Crystal & System & Method & Nearest-neighbour C_ads–Mo_surf distance [Å] & Nearest-neighbour H_ads–Mo_surf distance [Å] & Nearest-neighbour O_ads–Mo_surf distance [Å] & d_max(C-H) within the adsorbate [Å] & Intramolecular C–O bond length of the adsorbed species [Å] \\
\hline
HCHO adsorbed on Mo(110) with an Br precoverage of 6.2 nm⁻² & in-plane cell area 1.12 nm² & rev-vdW-DF2 & 2.34 & 2.09 & 2.11 & 1.14 & 1.42 \\